ZrMo2O8 (P-3m1); HSE06; calculated energy gap 4.5 eV
rhombohedral sodium palladium bromide (Na2PdBr6) (R-3); PBEsol+DMFT; calculated energy gap 1.0 eV
rhombohedral Sb1 Te6 Ti3 (R-3); r2SCAN+rVV10; calculated energy gap 0.0 eV
CrPd12Zn3 (P4/mmm); HSE06; calculated energy gap 0.0 eV
β-tungsten monoboride, +1.2% biaxial strain in the (001) plane; HSE03; calculated energy gap 0.0 eV [measured: unstrained WB (β, orthorhombic Bf CrB-type, Cmcm): band gap 0 eV (metallic, no gap)]
AuSnBi (P-43m); LDA; calculated energy gap 0.0 eV
tetragonal W5Si3 (pentatungsten trisilicide) (I4/mcm), at 6 GPa; r2SCAN; calculated energy gap 0.0 eV [measured: W5Si3 (I4/mcm) at ambient pressure: band gap 0 eV (a metal, no gap)]
rhombohedral H1 I2 K1 (R-3m); HSE06; calculated energy gap 4.7 eV
Hf4O4TeS3 (I4mm), I4mm order with 43% unlike pairs; DD-RSH-CAM; calculated energy gap 2.2 eV
monoclinic Ca1 Co1 O8 S2 (C2/m), +1% uniaxial strain along [100]; HSE06; calculated energy gap 5.0 eV
rhombohedral Ag1 As1 I6 Li2 (R-3), at 4 GPa; B3PW91; calculated energy gap 2.9 eV
monoclinic Br2 Cl4 H1 Os1 (C2/m), -1% biaxial strain in the (100) plane; rev-vdW-DF2 (remark: doubtful: the gap is so narrow that the bands may be crossed or inverted); calculated energy gap 0.1 eV